Relaxed structures from a DFT study of Al(N(CH3)2)3 adsorbed on Al-terminated RuAl(100) precovered with 1.9 dmbd per nm²

They can include metastable forms and reference structures, such as a clean host or a free molecule. Learned potentials proposed many of the starting structures, and made any amorphous part.

A slab (Al73C24H48N3Ru54), relaxed in rev-vdW-DF2 with the first 72 atoms held:
202
Lattice="12.6974 0 0 0 12.6974 0 0 0 30" pbc="T T F"
Al 0 0 6
Al 4.233 0 6
Al 8.465 0 6
Al 2.116 2.116 6
Al 6.349 2.116 6
Al 10.581 2.116 6
Al 0 4.233 6
Al 4.233 4.233 6
Al 8.465 4.233 6
Al 2.116 6.349 6
Al 6.349 6.349 6
Al 10.581 6.349 6
Al 0 8.465 6
Al 4.233 8.465 6
Al 8.465 8.465 6
Al 2.116 10.581 6
Al 6.349 10.581 6
Al 10.581 10.581 6
Ru 2.116 0 7.496
Ru 6.349 0 7.496
Ru 10.581 0 7.496
Ru 0 2.116 7.496
Ru 4.233 2.116 7.496
Ru 8.465 2.116 7.496
Ru 2.116 4.233 7.496
Ru 6.349 4.233 7.496
Ru 10.581 4.233 7.496
Ru 0 6.349 7.496
Ru 4.233 6.349 7.496
Ru 8.465 6.349 7.496
Ru 2.116 8.465 7.496
Ru 6.349 8.465 7.496
Ru 10.581 8.465 7.496
Ru 0 10.581 7.496
Ru 4.233 10.581 7.496
Ru 8.465 10.581 7.496
Al 0 0 8.993
Al 4.233 0 8.993
Al 8.465 0 8.993
Al 2.116 2.116 8.993
Al 6.349 2.116 8.993
Al 10.581 2.116 8.993
Al 0 4.233 8.993
Al 4.233 4.233 8.993
Al 8.465 4.233 8.993
Al 2.116 6.349 8.993
Al 6.349 6.349 8.993
Al 10.581 6.349 8.993
Al 0 8.465 8.993
Al 4.233 8.465 8.993
Al 8.465 8.465 8.993
Al 2.116 10.581 8.993
Al 6.349 10.581 8.993
Al 10.581 10.581 8.993
Ru 2.116 0 10.489
Ru 6.349 0 10.489
Ru 10.581 0 10.489
Ru 0 2.116 10.489
Ru 4.233 2.116 10.489
Ru 8.465 2.116 10.489
Ru 2.116 4.233 10.489
Ru 6.349 4.233 10.489
Ru 10.581 4.233 10.489
Ru 0 6.349 10.489
Ru 4.233 6.349 10.489
Ru 8.465 6.349 10.489
Ru 2.116 8.465 10.489
Ru 6.349 8.465 10.489
Ru 10.581 8.465 10.489
Ru 0 10.581 10.489
Ru 4.233 10.581 10.489
Ru 8.465 10.581 10.489
Al 4.226 4.221 11.943
Al 0.014 0.003 11.97
Al 8.471 0 11.976
Al 2.098 2.131 11.972
Al 6.349 2.112 11.952
Al 10.586 2.119 11.973
Al 8.476 4.242 11.955
Al 12.693 4.231 11.97
Al 2.103 6.34 11.972
Al 6.356 6.354 11.963
Al 10.58 6.355 11.989
Al 4.234 8.479 11.963
Al 8.47 8.458 11.965
Al 12.689 8.471 11.972
Al 2.105 10.57 11.958
Al 6.346 10.579 11.962
Al 10.581 10.584 11.973
Al 4.253 12.682 11.972
Ru 2.14 0.008 13.462
Ru 10.634 0.013 13.513
Ru 4.218 2.083 13.495
Ru 8.485 2.107 13.489
Ru 12.673 2.083 13.544
Ru 2.11 4.241 13.526
Ru 10.581 4.203 13.541
Ru 6.353 4.263 13.493
Ru 4.228 6.351 13.464
Ru 2.126 8.432 13.501
Ru 6.333 8.431 13.52
Ru 4.233 10.581 13.539
Ru 8.486 10.599 13.495
Ru 6.341 12.695 13.546
Ru 0.025 6.353 13.56
Ru 8.428 6.351 13.562
Ru 10.58 8.511 13.559
Ru 12.645 10.631 13.553
Al 6.352 2.139 14.713
Al 4.234 4.217 14.697
Al 2.093 10.573 14.701
Al 6.366 10.559 14.738
Al 8.493 0.012 14.847
Al 0.003 4.205 14.77
Al 8.457 4.21 14.76
Al 10.578 6.354 14.757
Al 0.018 8.501 14.772
Al 8.446 8.491 14.764
Al 2.116 2.1 14.861
Al 4.225 8.433 14.865
Al 0.123 0.028 15.039
Al 10.552 2.055 15.021
Al 2.177 6.346 15.006
Al 6.263 6.342 15.019
Al 10.537 10.686 15.048
Al 4.206 12.694 14.997
C 0.814 0.198 17.004
C 3.854 0.172 17.038
C 10.234 1.651 17.041
C 5.719 6.394 17.029
C 2.633 6.527 17.005
C 10.222 11.247 17.025
C 9.033 0.817 17.245
C 1.661 1.413 17.239
H 12.632 2.723 17.242
H 5.163 5.457 17.206
H 7.81 10.361 17.235
H 1.385 11.965 17.174
C 9.025 12.12 17.215
C 3.052 1.375 17.307
H 4.843 2.586 17.312
H 7.832 2.613 17.337
H 3.109 5.578 17.301
C 4.916 7.606 17.304
C 3.529 7.686 17.255
H 3.274 9.873 17.312
H 11.151 11.739 17.344
H 3.336 11.941 17.325
H 6.855 1.122 17.395
H 11.141 1.142 17.385
H 1.774 8.939 17.495
H 6.848 11.841 17.467
H 4.817 0.216 17.573
H 10.136 2.61 17.578
H 3.367 3.53 17.629
H 1.704 6.636 17.588
H 6.76 8.675 17.558
H 5.339 9.752 17.579
H 10.098 10.332 17.625
H 12.694 0.197 17.745
C 7.809 1.574 17.705
H 1.435 3.562 17.692
H 6.629 6.38 17.651
C 2.848 8.949 17.736
C 7.812 11.362 17.69
C 0.894 2.609 17.769
C 3.851 2.558 17.792
H 11.937 8.746 17.801
C 5.71 8.756 17.867
H 12.446 7.196 18.526
C 11.896 8.128 18.73
H 7.798 1.626 18.81
H 0.649 2.449 18.836
H 2.961 9.053 18.835
H 7.865 11.213 18.786
H 4.025 2.459 18.88
H 10.828 7.862 18.881
H 5.691 8.713 18.974
H 11.64 10.759 19.479
H 1.291 5.004 19.712
H 3.637 5.843 19.754
N 12.446 8.817 19.878
H 1.531 11.215 19.861
H 3.26 11.447 20.223
C 11.663 9.98 20.266
H 10.61 9.7 20.475
C 1.115 5.606 20.628
H 4 7.343 20.643
Al 1.35 8.459 20.597
H 0.051 5.887 20.651
C 3.373 6.438 20.653
N 1.963 6.782 20.665
C 2.283 11.152 20.663
N 2.334 9.816 21.231
H 12.076 10.436 21.179
H 2.028 11.916 21.425
H 1.304 4.939 21.494
H 3.659 5.839 21.541
H 4.362 9.916 21.875
C 3.345 9.697 22.265
H 3.356 8.682 22.688
H 3.16 10.406 23.097
